Computed values

When an isolated pair of neutral Mg and Sc atoms (lowest electronic state found, head-on collision, by centre-of-mass energy) is calculated with scalar-relativistic r2SCAN (remark: not checked against measurements), the classical turning point at 1 eV is 2.193 angstrom, the classical turning point at 3 eV is 1.912 angstrom, the classical turning point at 10 eV is 1.524 angstrom, the classical turning point at 30 eV is 1.217 angstrom, the classical turning point at 100 eV is 0.907 angstrom and the classical turning point at 300 eV is 0.628 angstrom. We ran scalar-relativistic MP2 on a free pair of neutral helium and neon atoms (lowest state identified, atoms colliding head-on, vs. initial relative kinetic energy) (remark: the same calculation in r2SCAN missed its lab check on noble gases' repulsion below 80 eV) and found that its classical turning point at 1 eV is 1.546 angstrom, its classical turning point at 3 eV is 1.295 angstrom, its classical turning point at 10 eV is 1.010 angstrom, its classical turning point at 30 eV is 0.720 angstrom, its classical turning point at 100 eV is 0.4143 angstrom and its classical turning point at 300 eV is 0.2607 angstrom.